- anatase-type ZrO2, (100) slab, 4.0 Å thick film: AM05 valence band maximum below the vacuum level 6.9 eV
- ScSbSe2Te (space group R3m): PBE+D3(BJ) (remark: doubtful: the gap is so narrow that the bands may be inverted) hole effective mass m_h* harmonically averaged over directions 0.189 m_0